First-principles data

C14H20CoN10O8 [P-1]; r2SCAN+rVV10; elastic constant (C11) 43.4 GPa; elastic constant (C12) 19.0 GPa; elastic constant (C13) 17.3 GPa; elastic constant (C22) 36.5 GPa; elastic constant (C23) 31.9 GPa; elastic constant (C33) 52.4 GPa
strontium silver neptunium sulfide (Sr2AgNpS5) [Cmc21]; HSE06; calculated least direct gap 0.86 eV
Pt2RhGa [Fmmm]; r²SCAN; volume 14.6 Å³/atom
Sb4Te2Se [R-3m]; r2SCAN+rVV10; field gradient Vzz (Se) 2.44 ×10²¹ V/m²; field gradient's asymmetry (Se) 0.00
zinc cobalt oxide (Zn2Co3O8) [P63mc]; r2SCAN+U; electron mass (in the ab plane) 7.5 m_e
francium chloride (FrCl3) [Pnma]; r2SCAN+rVV10; hole mass (along c) 1.4 m_e; hole mass (along a) 2.4 m_e; hole mass (along b) 16 m_e
intermetallic VFe2Ru [F-43m]; r²SCAN; states at the Fermi level per eV per atom of its element (V 3d) 0.40; states at the Fermi level per eV per atom of its element (Fe 3d) 0.31; states at the Fermi level per eV per atom of its element (Ru 4d) 0.19
NdCl3·6H2O [P2/c]; r2SCAN+rVV10; mean Bader charge (Nd) 2.34 e; mean Bader charge (O) -1.25 e; mean Bader charge (H) 0.62 e; mean Bader charge (Cl) -0.74 e
intermetallic Mn2Co [Imma]; r²SCAN (remark: metallic, and in good metals electrons carry most of the heat); bulk over shear modulus 1.45; longitudinal sound speed 5.65 km/s; transverse sound speed 3.39 km/s; mean sound speed 3.75 km/s; Debye temperature 480 K; minimum lattice thermal conductivity 1.3 W/(m K)
CoRhP [P4/nmm]; r²SCAN; unscreened plasma energy of free electrons 2.56 eV; least unscreened plasma energy over polarisations 2.27 eV; lowest plasmon 22.00 eV; sunlight absorbed by an opaque piece 51 %; daylight through a 10 nm film 22 %; width of hyperbolic range 0.00 eV
titanium vanadium antimonide (Ti2VSb) [Ama2]; r²SCAN; magnetic moment 0.00 μB/atom
lithium copper iron oxide (LiCuFeO4) [Imma]; HSE06; sizes of the largest moments within atomic spheres (Fe) 3.26 μB